Calculated properties

| crystal | symmetry | system | method | remark | result |
|---|---|---|---|---|---|
| SSe2 | P2_1 | neutral selenium vacancy (site 2 of 2), 48-site supercell | rVV10 | - | theoretical gap between the highest occupied and lowest unoccupied levels 0.295 eV |
| CaF2 | Fm-3m | O substituting for F, 6.25% O | sX-LDA | - | theoretical gap between the highest occupied and lowest unoccupied levels 4.062 eV; total magnetic moment per cell 1 Bohr magnetons; largest atomic spin magnetic moment 0.808 Bohr magnetons |
| In2Li2STe3 | C2 | bismuth at the tellurium position (site 1 of 2), 1 out of 12 | WC | - | theoretical gap between the highest occupied and lowest unoccupied levels 0.272 eV |
| Hg2SeTe | P-4m2 | antimony at the selenium position, 1 out of 8 | SG4 | - | theoretical gap between the highest occupied and lowest unoccupied levels 0.000 eV |
| In4N3P | Pm | sulfur at the phosphorus position, 1 out of 4 | BEEF-vdW | - | theoretical gap between the highest occupied and lowest unoccupied levels 0.000 eV |
| γ-TeO2 | P212121 | Br substituting for O (next to 1 Te), 1 in 16 | HSE06 hybrid DFT | - | theoretical gap between the highest occupied and lowest unoccupied levels 1.587 eV; total magnetic moment per cell 1 Bohr magnetons; largest atomic spin magnetic moment 0.535 Bohr magnetons |
| indium gallium antimonide (InGa2Sb3) | P3m1 | tin at the antimony position (site 3 of 6), 1 out of 18 | optB86b-vdW | - | theoretical gap between the highest occupied and lowest unoccupied levels 0.000 eV |
| GeSSe3Sn | P3m1 | antimony at the germanium position (next to 6 Se), 1 out of 6 | DFT-LDA | - | theoretical gap between the highest occupied and lowest unoccupied levels 0.000 eV |
| GaIn6P6Sb | Cm | - | HSE06 hybrid DFT | doubtful: the run may have ended in a false, metastable or unconverged electronic or spin state | theoretical gap between the highest occupied and lowest unoccupied levels 0.155 eV |
| As3Ga3InSb | Pm | neutral antimony-on-arsenic antisite defect (next to 3 Ga and 1 In), 32-site supercell | rev-vdW-DF2 | - | theoretical gap between the highest occupied and lowest unoccupied levels 0.000 eV |
| WMo2S5Te | P3m1 | neutral Mo-on-W antisite, 63-atom cell | r2SCAN meta-GGA | - | theoretical gap between the highest occupied and lowest unoccupied levels 0.089 eV |
| LaGaGe | P3m1 | - | HSE06 hybrid DFT | - | theoretical gap between the highest occupied and lowest unoccupied levels 0.000 eV |